Computed values

r2SCAN predicts that neutral interstitial H in BaPdN (P4₂/mmc) (supercell size: 24 atoms) has a largest host-atom relaxation distance of 0.187 Å.